## SrRh2GeP (I4mm)
r2SCAN meta-GGA results
partial DOS of Sr 4d states at EF per eV and Sr atom: 0.39
partial DOS of Rh 4d states at EF per eV and Rh atom: 0.35
partial DOS of Ge 4s states at EF per eV and Ge atom: 0.032
partial DOS of Ge 4p states at EF per eV and Ge atom: 0.33
partial DOS of P 3p states at EF per eV and P atom: 0.26

## Hf-Ni-Au-Al compound Hf3NiAu2Al3 (P-62m)
r2SCAN meta-GGA results
partial DOS of Hf 5d states at EF per eV and Hf atom: 0.53
partial DOS of Ni 3d states at EF per eV and Ni atom: 0.19
partial DOS of Au 5d states at EF per eV and Au atom: 0.081
partial DOS of Al 3p states at EF per eV and Al atom: 0.24

## V4Mo2C3As3 (C2/c)
r2SCAN meta-GGA results
partial DOS of V 3d states at EF per eV and V atom: 1.04
partial DOS of Mo 4d states at EF per eV and Mo atom: 0.70
partial DOS of C 2p states at EF per eV and C atom: 0.069
partial DOS of As 4s states at EF per eV and As atom: 0.016
partial DOS of As 4p states at EF per eV and As atom: 0.17

## L10 PdZn (P4/mmm)
r2SCAN meta-GGA results
partial DOS of Pd 4d states at EF per eV and Pd atom: 0.10
partial DOS of Zn 3d states at EF per eV and Zn atom: 0.006

## Sc-Ti-W compound ScTi2W (P4/mmm)
r2SCAN meta-GGA results
partial DOS of Sc 3d states at EF per eV and Sc atom: 0.66
partial DOS of Ti 3d states at EF per eV and Ti atom: 0.81
partial DOS of W 5d states at EF per eV and W atom: 0.70

## strontium palladium arsenide (Sr2Pd2As) (C2/m)
r²SCAN+rVV10 results
partial DOS of Sr 4d states at EF per eV and Sr atom: 0.34
partial DOS of Pd 4d states at EF per eV and Pd atom: 0.24
partial DOS of As 4s states at EF per eV and As atom: 0.030
partial DOS of As 4p states at EF per eV and As atom: 0.47

## Th2GeSe (R-3m)
r²SCAN+rVV10 results
partial DOS of Th 6d states at EF per eV and Th atom: 0.67
partial DOS of Th 5f states at EF per eV and Th atom: 0.40
partial DOS of Ge 4s states at EF per eV and Ge atom: 0.002
partial DOS of Ge 4p states at EF per eV and Ge atom: 0.13
partial DOS of Se 4p states at EF per eV and Se atom: 0.070

## barium copper tin antimonide (BaCuSnSb) (Cmcm)
r²SCAN+rVV10 results
partial DOS of Ba 5d states at EF per eV and Ba atom: 0.29
partial DOS of Cu 3d states at EF per eV and Cu atom: 0.12
partial DOS of Sn 5s states at EF per eV and Sn atom: 0.074
partial DOS of Sn 5p states at EF per eV and Sn atom: 0.46
partial DOS of Sb 5s states at EF per eV and Sb atom: 0.044
partial DOS of Sb 5p states at EF per eV and Sb atom: 0.39

## gadolinium osmium aluminum germanide (Gd3OsAl3Ge2) (P-62m)
r2SCAN meta-GGA results
partial DOS of Gd 5d states at EF per eV and Gd atom: 0.23
partial DOS of Gd 4f states at EF per eV and Gd atom: 0.017
partial DOS of Os 5d states at EF per eV and Os atom: 0.32
partial DOS of Al 3p states at EF per eV and Al atom: 0.17
partial DOS of Ge 4s states at EF per eV and Ge atom: 0.002
partial DOS of Ge 4p states at EF per eV and Ge atom: 0.11

## lanthanum bismuth antimonide (La4Bi3Sb) (P2/c)
r²SCAN+rVV10 results
partial DOS of La 5d states at EF per eV and La atom: 0.066
partial DOS of La 4f states at EF per eV and La atom: 0.018
partial DOS of Bi 6s states at EF per eV and Bi atom: 0.00
partial DOS of Bi 6p states at EF per eV and Bi atom: 0.061
partial DOS of Sb 5s states at EF per eV and Sb atom: 0.00
partial DOS of Sb 5p states at EF per eV and Sb atom: 0.050

## V3Co20B6 (Fm-3m)
r2SCAN meta-GGA results
partial DOS of V 3d states at EF per eV and V atom: 0.82
partial DOS of Co 3d states at EF per eV and Co atom: 0.90
partial DOS of B 2p states at EF per eV and B atom: 0.16

## yttrium bismuth palladium selenide (YBiPdSe3) (Cmcm)
r²SCAN+rVV10 results
partial DOS of Y 4d states at EF per eV and Y atom: 0.007
partial DOS of Bi 6s states at EF per eV and Bi atom: 0.002
partial DOS of Bi 6p states at EF per eV and Bi atom: 0.037
partial DOS of Pd 4d states at EF per eV and Pd atom: 0.049
partial DOS of Se 4p states at EF per eV and Se atom: 0.047